GeSi7 in #51, neutral Si(Ge), Si-rich limit, 32-atom supercell
functional: HSE06
remark: doubtful: it includes the strain energy of another functional's geometry
defect formation energy: 0.00 eV

BiTeO4 in #9, neutral v(Te) (3-fold site), 24-atom supercell, elemental reference states
functional: r2SCAN
remark: doubtful
defect formation energy: 6.38 eV

Ti2VSi6 in C222, neutral Ti vacancy, 36-atom cell, from the pure elements
functional: r2SCAN+D3(BJ)
remark: doubtful: it includes the strain energy of another functional's geometry
defect formation energy: 4.38 eV

In3NPSb in #8, neutral v(In) (site 6 of 6), 36-atom supercell, elemental reference states
functional: r2SCAN
defect formation energy: 3.31 eV